Calculated properties

Calculations on FeNiP in P6̄2m (strained +1.8% in shear between [112̄0] and [0001]) with DFT-PBEsol yield a density of states within about 0.2 eV of the Fermi level of 0.619 states/eV per atom, a spin polarisation near the Fermi level of -70.03 %, a largest spin moment on one atom of 1.298 μB, an energy relative to the unstrained cell of 1.341 meV/atom and a shear stress of 2.255 GPa.
With HISS, we obtain for Ca₄Au₄As₃P in Fmm2 a density of states within about 0.4 eV of the Fermi level of 0.151 states/eV per atom and an energy of mixing from CaAuAs and CaAuP in the P-6m2 structure of -0.154 meV/atom.
Calculations on iridium trioxide (IrO₃) in R3̄c with PET-OMat-S (machine-learned potential) yield a volume of 11.2 Å³ per atom.
Calculations on CaGa₂SiN₄ in I4̄2m (P = 12 GPa) with DFT-r2SCAN yield a volume of 10.8 Å³ per atom.
Calculations on In₄AuSb₄As in Imm2 with DFT (LDA) (remark: doubtful: it includes the strain energy of another functional's geometry) yield a formation energy of 0.01 eV per atom.
Calculations on Ti₄CoNi₇ in P2/m with DFT-r2SCAN (remark: doubtful: the cell and its end members may not have kept one structure) yield an energy of mixing from TiCo2 and TiNi2 in the Fd-3m structure of -3.166 meV/atom.
With WC, we obtain for Rh₃Sn in P6₃/mmc a formation energy of -0.27 eV per atom.
Calculations on RbNa₂TeH in P4/mmm with LMBJ yield a hole mass (harmonic mean over directions) of 0.917 m_e.
With DFT-PBEsol, we obtain for MgZrIrCo in F4̄3m a density of states within about 0.2 eV of the Fermi level of 0.348 states/eV per atom and a mean Fermi velocity of 3.377 10⁵ m/s.
With HISS, we obtain for Pb₆SSe₅ in C2/m (+1% isotropic strain within the (100) plane) a volume of 28.9 Å³ per atom.
Calculations on RhIr in P3̄m1 with DFT-PBEsol yield a phonon-limited resistivity at 300 K of 8.9 μΩ cm.
With TPSS, we obtain for Rb₂AuBr in R3̄m a volume of 45.1 Å³ per atom.
With r2SCAN+rVV10, we obtain for Ta₅Cr in C2/m (uniaxially strained by +1% along [001]) a volume of 16.9 Å³ per atom.
With HSE06+BSE, we obtain for Li₂ScF₅ in Immm (P = 6 GPa) a binding energy of the lowest direct exciton of 2.960 eV, an energy of the lowest bright exciton of 5.932 eV and a refractive index at 589 nm with excitons of 1.503.
With RS-DDH, we obtain for Sr2ScNbO6 in Fm-3m (on the lattice of Ba2ScNbO6) a calculated band gap of 4.74 eV.
Calculations on ordered La₂Se₂.₅S₀.₅ in P1̄ with TPSSh yield a calculated smallest direct gap of 2.459 eV.